[CCSD(T)//ωB97X-D3(BJ)] gas-phase ion-pair formation e⁻ + HCOOMe → CH3OCO⁺ + H⁻ + e⁻, parent molecule: methyl formate (remark: not checked against measurements): thermochemical threshold Eth(0 K) = 10.86 eV
[ωB97M-V//ωB97X-D3(BJ)] dissociative electron attachment to gas-phase FeF(CO)2 yielding F⁻ and Fe(CO)2 (remark: not checked against measurements; the double hybrid and the other functionals disagree; a ground state's spin is unsure): thermochemical threshold Eth(0 K) = 1.76 eV
[r2SCAN-D4//ωB97X-D3(BJ)] gas-phase dissociative ionization e⁻ + PH2(NMe2) → PH(NMe2)⁺ + H + 2 e⁻ (remark: not checked against measurements): thermochemical threshold Eth(0 K) = 9.78 eV
[B2GP-PLYP-D3(BJ)//ωB97X-D3(BJ)] dissociative attachment (e + Sc(OH) → OH⁻ + Sc, gas phase) (remark: not checked against measurements): thermochemical threshold Eth(0 K) = 3.16 eV
[B2GP-PLYP-D3(BJ)//ωB97X-D3(BJ)] gas-phase dissociative ionization e⁻ + WCl5(NHMe2) → WCl5⁺ + HNMe2 + 2 e⁻ (remark: not checked against measurements): thermochemical threshold Eth(0 K) = 9.85 eV
[r2SCAN-D4//ωB97X-D3(BJ)] gas-phase dissociative ionization e⁻ + BMe(OMe)2 → B(OMe)2 + CH3⁺ + 2 e⁻ (remark: not checked against measurements): thermochemical threshold Eth(0 K) = 14.32 eV
[CCSD(T)//ωB97X-D3(BJ)] the gas-phase dissociative electron attachment e⁻ + TeH(NEtMe) → TeH + NEtMe⁻ (remark: not checked against measurements): thermochemical threshold Eth(0 K) = 1.06 eV
[ωB97M-V//ωB97X-D3(BJ)] the gas-phase dissociative electron attachment e⁻ + Ta(NEt)I3 → TaI3 + NEt⁻ (remark: not checked against measurements; a ground state's spin is unsure): thermochemical threshold Eth(0 K) = 5.94 eV
[B2GP-PLYP-D3(BJ)//ωB97X-D3(BJ)] H-loss channel forming NiI⁻ in DEA to gaseous NiHI (remark: not checked against measurements; a ground state's spin is unsure; an electronic state is unsure): thermochemical threshold Eth(0 K) = 1.11 eV
[PBE0-D3(BJ)//ωB97X-D3(BJ)] the gas-phase ion-pair formation e⁻ + AlOCl2 → AlCl2⁺ + O⁻ + e⁻ (remark: not checked against measurements): thermochemical threshold Eth(0 K) = 10.98 eV
[PBE0-D3(BJ)//ωB97X-D3(BJ)] gas-phase DEA pathway of BH2(NH2) with BH2⁻ as the ionic fragment and NH2 as the neutral fragment (remark: not checked against measurements; a ground state's spin is unsure): thermochemical threshold Eth(0 K) = 5.55 eV
[r2SCAN-D4//ωB97X-D3(BJ)] gas-phase ion-pair formation e⁻ + YEtCl2 → YEtCl⁺ (rearranged) + Cl⁻ + e⁻ (remark: not checked against measurements): thermochemical threshold Eth(0 K) = 7.62 eV
[PBE0-D3(BJ)//ωB97X-D3(BJ)] dissociative electron attachment to gas-phase AlF3(CO) yielding F⁻ and AlF2(CO) (remark: not checked against measurements): thermochemical threshold Eth(0 K) = 3.26 eV
[B2GP-PLYP-D3(BJ)//ωB97X-D3(BJ)] gas-phase DI process e⁻ + BH(PH3) → 2e⁻ + BH⁺ + PH3 (remark: not checked against measurements): thermochemical threshold Eth(0 K) = 10.43 eV
[PBE0-D3(BJ)//ωB97X-D3(BJ)] electron-impact cracking of IrF2(NH2) gas to IrF(NH2)⁺ + F + 2e⁻ (remark: not checked against measurements): thermochemical threshold Eth(0 K) = 12.76 eV
[B2GP-PLYP-D3(BJ)//ωB97X-D3(BJ)] the gas-phase dissociative ionization e⁻ + YHCl2 → YCl2 + H⁺ + 2 e⁻ (remark: not checked against measurements): thermochemical threshold Eth(0 K) = 16.43 eV
[B2GP-PLYP-D3(BJ)//ωB97X-D3(BJ)] gas-phase ion-pair formation e⁻ + AlMe(NEt2) → Al(NEt2)⁺ + CH3⁻ + e⁻ (remark: not checked against measurements): thermochemical threshold Eth(0 K) = 9.26 eV
[PBE0-D3(BJ)//ωB97X-D3(BJ)] the gas-phase dissociative electron attachment e⁻ + Ge(OH)(acac) → Ge(acac)⁻ + OH, acac: acetylacetonato (remark: not checked against measurements; a ground state's spin is unsure): thermochemical threshold Eth(0 K) = 3.55 eV
[CCSD(T)//ωB97X-D3(BJ)] reaction SiF3Cl(g) + e⁻ → SiF3⁺(g) + Cl⁻(g) + e⁻ (remark: not checked against measurements): thermochemical threshold Eth(0 K) = 10.60 eV
[B2GP-PLYP-D3(BJ)//ωB97X-D3(BJ)] gas-phase ion-pair formation e⁻ + TaF5(SMe2) → TaF4(SMe2)⁺ + F⁻ + e⁻ (remark: not checked against measurements): thermochemical threshold Eth(0 K) = 9.21 eV
[B2GP-PLYP-D3(BJ)//ωB97X-D3(BJ)] gas-phase dissociative ionization e⁻ + Hf(NH2)3(NMe2) → Hf(NH2)2(NMe2) + NH2⁺ + 2 e⁻ (remark: not checked against measurements): thermochemical threshold Eth(0 K) = 15.66 eV
[PBE0-D3(BJ)//ωB97X-D3(BJ)] dissociative electron attachment to gas-phase PtO(OH)2 yielding O⁻ and Pt(OH)2 (remark: not checked against measurements; a ground state's spin is unsure): thermochemical threshold Eth(0 K) = 1.64 eV
[PBE0-D3(BJ)//ωB97X-D3(BJ)] gas-phase ion-pair formation e⁻ + WF5(NEtMe) → WF5⁻ + NEtMe⁺ (rearranged) + e⁻ (remark: not checked against measurements): thermochemical threshold Eth(0 K) = 6.07 eV
[r2SCAN-D4//ωB97X-D3(BJ)] gas-phase dissociative electron attachment e⁻ + Zr(NMe2)4 → Zr(NMe2)3⁻ + NMe2 (remark: not checked against measurements): thermochemical threshold Eth(0 K) = 3.45 eV
[ωB97M-V//ωB97X-D3(BJ)] gas-phase dissociative electron attachment e⁻ + MoF5(NHMe) → MoF5 + NHMe⁻ (remark: not checked against measurements): thermochemical threshold Eth(0 K) = 1.59 eV
[CCSD(T)//ωB97X-D3(BJ)] Zn⁺ + O⁻ ion-pair channel in gas-phase electron–ZnO collisions (remark: not checked against measurements; the neutral has a lower form): thermochemical threshold Eth(0 K) = 9.05 eV
[PBE0-D3(BJ)//ωB97X-D3(BJ)] dissociative electron attachment to gas-phase NbOF2 yielding O⁻ and NbF2 (remark: not checked against measurements): thermochemical threshold Eth(0 K) = 5.66 eV
[r2SCAN-D4//ωB97X-D3(BJ)] I-loss channel forming SiFI2⁻ in DEA to gaseous SiFI3 (remark: not checked against measurements): thermochemical threshold Eth(0 K) = -0.04 eV
[ωB97M-V//ωB97X-D3(BJ)] electron-impact cracking of AlCl(NH2) gas to Al(NH2)⁺ + Cl + 2e⁻ (remark: not checked against measurements): thermochemical threshold Eth(0 K) = 11.65 eV
[PBE0-D3(BJ)//ωB97X-D3(BJ)] dissociative electron attachment to gas-phase SiCl2 yielding Cl⁻ and SiCl (remark: not checked against measurements): thermochemical threshold Eth(0 K) = 0.88 eV
[r2SCAN-D4//ωB97X-D3(BJ)] gas-phase dissociative ionization e⁻ + Fe(dmbd) → Fe⁺ + dmbd + 2 e⁻, dmbd: 2,3-dimethylbutadiene (remark: not checked against measurements; a ground state's spin is unsure): thermochemical threshold Eth(0 K) = 9.29 eV
[r2SCAN-D4//ωB97X-D3(BJ)] the gas-phase dissociative electron attachment e⁻ + COF2 → FCO⁻ (much stretched) + F (remark: not checked against measurements): thermochemical threshold Eth(0 K) = 3.05 eV